We ran ωB97X-D3(BJ) on gaseous HfCl4(NH3) (name: amminetetrachlorohafnium) and found that its largest Cl–Hf–N bond angle is 180 deg.
When gaseous HfCl4(NMe3) (name: tetrachloro(trimethylamine)hafnium) is calculated with ωB97X-D3(BJ), the largest Cl–Hf–N bond angle is 180 deg.
When gaseous HfCl4(py) (name: tetrachloro(pyridine)hafnium) is calculated with ωB97X-D3(BJ), the largest Cl–Hf–N bond angle is 178 deg.